| Compound | System | Functional | Result |
|---|---|---|---|
| Bi ad-cluster of 5 atoms on Ir(111) | most favorable lying-down configuration | r2SCAN+rVV10 | closest Bi···Bi contact within the cluster 3.26 Å; min. distance to a surface iridium atom 2.65 Å; sum of the Bader charges of the cluster atoms 2.22 e; net spin magnetization of the cluster by Hirshfeld partitioning 0.0 μ_B; adhesion energy relative to the free cluster frozen in its supported geometry (positive = bound) 17.36 eV |
| adsorbed bismuth cluster of 4 atoms on clean TiC(100) | most favorable lying-down configuration | r2SCAN+rVV10 | closest Bi···Bi contact within the cluster 3.04 Å; min. distance to a surface carbon atom 2.26 Å; sum of the Bader charges of the cluster atoms 0.46 e; net spin magnetization of the cluster by Hirshfeld partitioning 0.0 μ_B; adhesion energy relative to the free cluster frozen in its supported geometry (positive = bound) 7.50 eV |